Simulation summary

NiPd2Cu in Fm-3m by r2SCAN → magnetic moment 0.35 Bohr magnetons per atom
C2 Fe1 O6 Zn1 in P1̄ by r2SCAN+U → magnetic moment 0.00 Bohr magnetons per atom
Hf2 Pd1 Ti1 in P4/mmm by r2SCAN → magnetic moment 0.00 Bohr magnetons per atom
Ag1 K1 O4 P1 in Pna2₁ by r2SCAN → magnetic moment 0.00 Bohr magnetons per atom
Ga1 Ru1 V2 in Immm by r2SCAN → magnetic moment 0.00 Bohr magnetons per atom
Au8 La1 Ni4 in I4/mmm by r2SCAN → magnetic moment 0.00 Bohr magnetons per atom
Cd3 F12 Pu1 Tl2 in R3̄m by r2SCAN+U → magnetic moment 0.22 Bohr magnetons per atom
Cu1 O6 Rh3 in R3 by r2SCAN → magnetic moment 0.20 Bohr magnetons per atom
Mo1 Pt1 in P4/mmm by r2SCAN → magnetic moment 0.00 Bohr magnetons per atom
Co2 Cu1 F8 Sr1 in Cmmm by r2SCAN+U → magnetic moment 0.00 Bohr magnetons per atom
Mn2PdAl3 in P4/mmm by r2SCAN → magnetic moment 0.00 Bohr magnetons per atom
CoPdB in Fdd2 by r2SCAN → magnetic moment 0.20 Bohr magnetons per atom
BaIr2Zn in R3m by r2SCAN → magnetic moment 0.17 Bohr magnetons per atom
Ir1 Mg1 Rh1 V1 in P4mm by r2SCAN → magnetic moment 0.21 Bohr magnetons per atom
NbW2Fe9 in R-3m by r2SCAN → magnetic moment 1.73 Bohr magnetons per atom
Cs2 Eu1 F6 K1 in P1̄ by r2SCAN → magnetic moment 0.60 Bohr magnetons per atom